Computed values

* Mg3Cd3S4Se2 (P3m1, #156), biaxially strained by +3% in the (0001) plane: PBEsol+D3 calculated smallest direct gap 1.478 eV
* C6H10N4O (P-1, #2), at p = 1 GPa: rVV10 (remark: doubtful: the cell isn't fully relaxed) calculated smallest direct gap 3.688 eV
* ZnHg3Te4 (Amm2), on the lattice of CdHg3Te4: HSE06 calculated smallest direct gap 0.161 eV
* Bi2O2Se (I4/mmm, #139), +0.75% [100] uniaxial strain: OFR2 calculated smallest direct gap 1.414 eV
* Ga7P3As4 (R3m, #160): r²SCAN+SOC calculated smallest direct gap 1.180 eV
* CaAg2SnS4 (I-42m, #121): evGW0@r²SCAN calculated smallest direct gap 2.265 eV
* IrBiSe (P213, #198), +1.6% uniaxial deformation along [111], cell otherwise fixed: GLLB-SC calculated smallest direct gap 1.216 eV
* HgZn5Te6 (P3m1, #156): r2SCAN calculated smallest direct gap 0.915 eV